DFT (PBEsol) run on Mg2CdC3N6 (C2/m, monoclinic) finished: mean distance from Mg to its 6 nearest neighbours = 2.202 Å, mean distance from Cd to its 6 nearest neighbours = 2.353 Å